Simulation summary

Compound  Symmetry  Method  Remark  Mixing enthalpy with respect to P3121 BaZnO2 and P3121 SrZnO2 [meV atom⁻¹]
Ba2SrZn3O6  C2, No. 5  PBEsol+U  doubtful: it includes the strain energy of another functional's geometry  2.141